compound  symmetry  method  Poisson's ratio (Hill average)  longitudinal speed of sound in a polycrystal [km/s]  transverse speed of sound in a polycrystal [km/s]  elastic Debye temperature [K]
cubic WCaRa2O6  Fm-3m, no. 225  GGA-PBEsol  0.264  5.002  2.834  379.4